compound	symmetry	case	theory	remark	result	expt.
cubic double perovskite Sr2GaTaO6	-	(110)-plane biaxial strain: +3%	PET-OMat-S (machine-learned potential)	without LO-TO splitting	highest zone-center phonon 792 cm⁻¹	-
tetragonal TaRuCoAl	P4mm	-	r2SCAN meta-GGA	-	density of states within about 0.2 eV of the Fermi level 0.502 states/eV per atom; mean Fermi velocity 3.427 10⁵ m/s	-
LiNbO3	Amm2	-	GW (G0W0 from PBEsol)	-	calculated smallest direct gap 5.131 eV	LiNbO3 (R3c): smallest direct gap = 3.8 eV (single crystal, optical absorption)
trigonal Se	P3_121	-	TPSS	-	lowest optical phonon at the zone centre (negative if imaginary) 100.2 cm⁻¹	-
orthorhombic ScIn2AlN4	Cmmm	-	r2SCAN meta-GGA	-	lowest optical phonon at the zone centre (negative if imaginary) 79.22 cm⁻¹	-
tetragonal KHF2	I4/mcm	-	HSE06@PBE	-	calculated smallest direct gap 9.819 eV	-
orthorhombic PtPdSn8	C222	-	DFT (PBEsol)	-	lattice constant a 6.419 Å; lattice constant b 11.39 Å; lattice constant c 6.396 Å; density 8.882 g/cm³; mean distance to the nearest neighbour 2.780 Å; shortest distance from Sn to its first shell of neighbours 2.778 Å	-
cubic K6NCl3	Fm-3m	-	DFT (PBEsol)	without LO-TO splitting	highest zone-center phonon 324 cm⁻¹	-
Sb2S3	-	sheet	DFT (PBE)	-	electron affinity 4.41 eV	-
Heusler FeCo2In	Fm-3m	-1.5% biaxial strain in the (001) plane	DFT (PBEsol)	doubtful	density of states within about 0.2 eV of the Fermi level 0.339 states/eV per atom; spin polarisation near the Fermi level 23.67 %	-
rhombohedral K3RbSeS4	R3m	-	MACE-MPA-0 (machine-learned potential)	-	formation energy -0.67 eV per atom	-
MnCr2O4	Fd-3m	on the lattice of CuCr2O4	DFT (PBEsol)	-	mean distance to the nearest neighbour 1.963 Å; mean distance from the Mn site to its 4 nearest neighbours 1.964 Å	-